Simulation summary

Mn2PS6 (P-31m) / r2SCAN+SOC / Mn orbital moment for magnetization along the c axis 0.010 μB / m$_{orb}$(Mn) for M ∥ [1 −1 0] 0.008 μB
monoclinic AlPtNi$_4$ (C2/m, no. 12) / r2SCAN+SOC / m$_{orb}$(Pt) for M ∥ [104] 0.037 μB
hexagonal Ga$_2$MnTi$_6$ (P-62m, no. 189) / r2SCAN+SOC / Mn orbital moment for magnetization along the c axis 0.011 μB / μ$_{orb}$ of Mn (spins ∥ b) 0.006 μB
tetragonal RhFeHf$_2$ (P4/mmm, no. 123) / r2SCAN+SOC / Hf orbital moment for magnetization along the c axis -0.019 μB / Hf orbital moment for magnetization along the a axis -0.019 μB / Fe orbital moment for magnetization along the a axis 0.026 μB
tetragonal Cu$_2$NiMn (I4/mmm, no. 139) / r2SCAN+SOC / Mn orbital moment for magnetization along the c axis 0.017 μB / Ni orbital moment for magnetization along the c axis 0.035 μB / Mn orbital moment for magnetization along the a axis 0.013 μB
MnRhSi (P-62m) / r2SCAN+SOC / Mn orbital moment for magnetization along the c axis 0.020 μB / Rh orbital moment for magnetization along the c axis 0.021 μB / Mn orbital moment for magnetization along the a axis 0.019 μB / Rh orbital moment for magnetization along the a axis 0.016 μB
orthorhombic Rh$_2$Ni$_3$ (Immm, no. 71) / r2SCAN+SOC / μ$_{orb}$ of Rh (spins ∥ b) 0.069 μB / Rh orbital moment for magnetization along the c axis 0.068 μB
ZrCoIrIn (F-43m) / r2SCAN+SOC / Co orbital moment for magnetization along the c axis 0.044 μB / Ir orbital moment for magnetization along the c axis 0.036 μB / Co orbital moment for magnetization along the a axis 0.046 μB / Ir orbital moment for magnetization along the a axis 0.017 μB
trigonal MnBiTlF$_6$ (P-31c, no. 163) / r2SCAN+SOC / Mn orbital moment for magnetization along the c axis 0.003 μB / m$_{orb}$(Mn) for M ∥ [1 −1 0] 0.004 μB
V12MnAl3 (Pmmm) / r2SCAN+SOC / Mn orbital moment for magnetization along the a axis 0.005 μB / Mn orbital moment for magnetization along the c axis 0.004 μB
tetragonal InMnTiHf (P4mm, no. 99) / r2SCAN+SOC / Hf orbital moment for magnetization along the c axis -0.061 μB / Mn orbital moment for magnetization along the c axis 0.002 μB / In orbital moment for magnetization along the c axis -0.002 μB / Hf orbital moment for magnetization along the a axis -0.040 μB / Ti orbital moment for magnetization along the a axis -0.038 μB
orthorhombic CrZrGe (Pnma, no. 62) / r2SCAN+SOC / Zr orbital moment for magnetization along the c axis -0.011 μB / Cr orbital moment for magnetization along the c axis -0.018 μB / Cr orbital moment for magnetization along the a axis -0.017 μB
CaV2Ir2 (I4/mmm) / r2SCAN+SOC / V orbital moment for magnetization along the c axis -0.024 μB / V orbital moment for magnetization along the a axis -0.017 μB
Ba2NiPt (R3m) / r2SCAN+SOC / Ni orbital moment for magnetization along the c axis 0.074 μB / Pt orbital moment for magnetization along the c axis 0.035 μB / Pt orbital moment for magnetization along the a axis 0.018 μB
Ti6FeZn (I4/mmm) / r2SCAN+SOC / Fe orbital moment for magnetization along the c axis 0.031 μB / Fe orbital moment for magnetization along the a axis 0.028 μB
tetragonal MnSr$_2$Ge$_2$OS$_6$ (P-42$_1$m, no. 113) / r2SCAN+SOC / Mn orbital moment for magnetization along the c axis 0.005 μB / Mn orbital moment for magnetization along the a axis 0.004 μB